First-principles data

[r²SCAN] V₃Pd₂ (I4/mmm): CIE 1976 lightness = 84, CIELAB a* = -4, b* coordinate in CIELAB colour space = 4, C* = 5
[r²SCAN] Ca₂Ni₃AlP₄ (P4̄m2): abs. cross section per particle volume (small sphere in water, 400–700 nm) = 13 μm²/μm³, abs. cross section per particle volume (small sphere in water, 700–1350 nm) = 10 μm²/μm³
[r2SCAN+rVV10] SrAgSb (P6̄2m): imaginary part of the interband dielectric function at 0.5 eV = 1.8, imaginary part of the interband dielectric function at 0.75 eV = 1.9, imaginary part of the interband dielectric function at 1 eV = 2.0, imaginary part of the interband dielectric function at 1.25 eV = 2.7, imaginary part of the interband dielectric function at 1.5 eV = 6.9, imaginary part of the interband dielectric function at 2 eV = 9.7
[r2SCAN+rVV10 shifted to the HSE06 gap] Cm(NO3)(SO4)·3H2O (P21/m): absorption threshold for vertical transitions at α = 1 μm⁻¹ = 5.18 eV, calculated energy difference ΔE (absorption onset minus band gap) = 0.09 eV, absorption threshold for vertical transitions at α = 10 μm⁻¹ = 6.79 eV, direct-transition absorption coefficient α(589 nm) = 0.00 per μm, ideal solar cell efficiency for a 0.5 μm thick absorber with direct absorption only = 0.0 %
[r²SCAN] NaCu₂AcF₈ (I422): magnitude of the Cu spin magnetic moment with spin-orbit coupling = 0.76 μ_B
[r2SCAN+rVV10] PdS₂O₆F₂ (P3̄): formation energy = -1.38 eV atom⁻¹
[r2SCAN+U+rVV10] RbBiCo₂Cl₈ (R3̄): formation energy = -1.25 eV atom⁻¹
[r2SCAN+rVV10] Tl₂In₂SnCl₆ (C2/m): NN Sn–Cl separation = 2.84 Å, NN In–Cl separation = 3.00 Å, NN Tl–Cl separation = 3.07 Å
[r²SCAN] SrCa₂Zn (Immm): average partial charge on strontium by Bader partitioning = 1.12 e, average partial charge on calcium by Bader partitioning = 0.80 e, average partial charge on zinc by Bader partitioning = -2.72 e
[r2SCAN+rVV10] LaY2ScS6 (R3): rigidity modulus = 25.3 GPa, E = 67.9 GPa, lateral contraction ratio ν = 0.34, volumetric mass density = 3.68 g/cm3, incompressibility K = 71.3 GPa, universal elastic anisotropy index = 0.28
[GW (G0W0 from r2SCAN)] Ca₄ZnO₅ (I4): calculated smallest valence-to-conduction band separation at the same k-point = 5.54 eV, renormalisation factor Z at the valence-band maximum = 0.77, quasiparticle renormalization factor Z at the CBM = 0.83, calculated Eg (with SOC) = 5.47 eV, calculated lowest direct bandgap including spin-orbit interaction = 5.54 eV
[r2SCAN+rVV10] LaAuSb₂ (I4/mmm): stiffness coefficient c11 = 131 GPa, stiffness coefficient c12 = 53.1 GPa, stiffness coefficient c13 = 53.2 GPa, stiffness coefficient c33 = 97.9 GPa, stiffness coefficient c44 = 35.4 GPa, stiffness coefficient c66 = 47.2 GPa
[r2SCAN+rVV10] NaPbCu2Cl6 (P1): Js = 0.053 T, degree of spin polarisation at the Fermi energy = -100 %
[r²SCAN] Ca₂PtInO₆ (P2₁/c): calcium electric field gradient (Vzz) = -2.72 ×10²¹ V/m², η of the EFG at Ca = 0.37, Ca quadrupolar coupling constant CQ (absolute value) = 2.69 MHz, highest ν_NQR(Ca) = 0.568 MHz, indium electric field gradient (Vzz) = -2.43 ×10²¹ V/m², η of the EFG at In = 0.50
[r2SCAN+rVV10] NbCl₅ (P2₁/c): per-atom electron population of the occupied Nb(4d) states = 3.5, per-atom electron population of the occupied Cl(3p) states = 5.3, chlorine 3p band centre (filled states only, valence band top at zero) = -1.71 eV
[r²SCAN] W₄Rh₅Cu (Pmmm): imaginary part of the interband dielectric function at 0.5 eV = 75, imaginary part of the interband dielectric function at 0.75 eV = 49, imaginary part of the interband dielectric function at 1 eV = 43, imaginary part of the interband dielectric function at 1.25 eV = 44, imaginary part of the interband dielectric function at 1.5 eV = 42, imaginary part of the interband dielectric function at 2 eV = 35
[r²SCAN] CaTh(BO3)2 (R-3): average volume per atom = 12.8 Å³/atom
[r²SCAN] ScTaIr₂Sb₂ (Pmn2₁): bulk modulus = 162 GPa
[r²SCAN] CaAgO₂ (Cmmm): DOS at EF = 0.20 per eV per atom
[r2SCAN+rVV10] FrSbCl₆ (C2/c): mean atoms-in-molecules (AIM) basin volume for Fr = 40.5 Å^3, mean atoms-in-molecules (AIM) basin volume for Sb = 12.2 Å^3, mean atoms-in-molecules (AIM) basin volume for Cl = 30.9 Å^3
[r²SCAN] CeAuGe (P63mc): ρλ product along the least favorable axis = 798 ×10⁻¹⁶ Ω m²
[r²SCAN] CsOsRhP2 (I-4m2): DOS at EF = 0.25 per eV per atom
[r²SCAN] La₂Ni₄InGa₃ (P4̄m2): NN Ni–Ga separation = 2.39 Å, NN Ni–In separation = 2.56 Å, NN La–Ni separation = 3.16 Å
[r²SCAN] TiTaWRu (P4mm): highest ν_NQR(Ru) = 16.9 MHz
[r²SCAN] Ca2MgAu7 (P-4m2): calcium electric field gradient (Vzz) = 2.56 ×10²¹ V/m², η of the EFG at Ca = 0.10, Ca quadrupolar coupling constant CQ (absolute value) = 2.52 MHz, highest ν_NQR(Ca) = 0.540 MHz, magnesium electric field gradient (Vzz) = 0.75 ×10²¹ V/m², η of the EFG at Mg = 0.00
[r2SCAN+rVV10] KOsBr₆ (C2/c): average spin moment per Os atom including induced moments = 3 μ_B
[r²SCAN] Ti₃Pt₄As₄ (I4̄2m): stiffness coefficient c11 = 178 GPa, stiffness coefficient c12 = 125 GPa, stiffness coefficient c13 = 121 GPa, stiffness coefficient c33 = 176 GPa, stiffness coefficient c44 = 58.0 GPa, stiffness coefficient c66 = 66.2 GPa
[r²SCAN] YFe₂O₄ (C2/m): Curie–Weiss θ = 39 K [experiment: YFe2O4 (R-3m): Curie-Weiss temperature = -400 K (single crystal, oxygen-deficient, non-stoichiometric, magnetic susceptibility)]
[r2SCAN+rVV10] NaSc₅Te₈ (C2/m): energy above the convex hull = 47 meV atom⁻¹, atomisation energy per atom = 4.40 eV atom⁻¹, volumetric mass density = 4.88 g/cm3, formation energy with SOC = -1.377 eV atom⁻¹
[r²SCAN] Pd₇GaAs₂ (I4/mmm): bulk modulus = 160 GPa
[r2SCAN+rVV10] Rb₃Y₂ScTe₆ (C2/m): effective mass of electrons = 0.61 m_0
[r²SCAN] Pb3Ga3SbSi2O14 (P321): volumetric mass density = 6.63 g/cm3